Simulation summary

Al5Ni2Sc [No. 139] | r2SCAN meta-GGA | N_3d(EF) of Sc in states/(eV·Sc atom) 0.64 | N_3d(EF) of Ni in states/(eV·Ni atom) 0.43 | N_3p(EF) of Al in states/(eV·Al atom) 0.21
V3Zn2C [P4132] | r2SCAN meta-GGA | N_3d(EF) of V in states/(eV·V atom) 0.85 | N_3d(EF) of Zn in states/(eV·Zn atom) 0.022 | N_2p(EF) of C in states/(eV·C atom) 0.067